First-principles data

## TiRuPtSi$_2$ in I$\bar{4}$m2
PBE+SOC results
density of states within about 0.2 eV of the Fermi level: 0.521 states/eV per atom

## ZrPtGe in F$\bar{4}$3m
DFT (LDA) results
elastic constant C44: 81.93 GPa
Poisson's ratio (Hill average): 0.322
longitudinal speed of sound in a polycrystal: 4.924 km/s
transverse speed of sound in a polycrystal: 2.521 km/s
elastic Debye temperature: 316.5 K